Computed values

Compound & Space group & Case & Functional & Remark & Result \\
\hline
4H-SiC & - & F$_{C}$ defect, 4H polytype, charge +2, spin 1/2, on the quasi-cubic site of C, about Cs symmetry, nucleus: F with 2 Si at 1.87 to 1.90 Å, part of the defect, 2.5 Å from the atom with the most spin & DD-PBE0 on HSE06 geometries & this charge is never the stable one & isotropic part of the fluorine-19 hyperfine coupling 1901 MHz; ¹⁹F dipolar hyperfine coupling T (A∥ = A$_{iso}$ + 2T) 50.3 MHz; atomic spin population (Voronoi partitioning) 0.119 electrons \\
α-quartz SiO2 & P3221 & Al on Si's site next to interstitial F, charge +1, spin 1/2, about C1 symmetry, nucleus: F with 1 O at 1.41 Å, part of the defect, 2.98 Å from the atom with the most spin & r²SCAN on HSE06 geometries & a lower, rearranged state exists; HSE06, which gave the structure, may spread the hole too far; in a test radical the isotropic part was over 25% off the all-electron value & isotropic part of the fluorine-19 hyperfine coupling -4.82 MHz; ¹⁹F dipolar hyperfine coupling T (A∥ = A$_{iso}$ + 2T) 0.62 MHz \\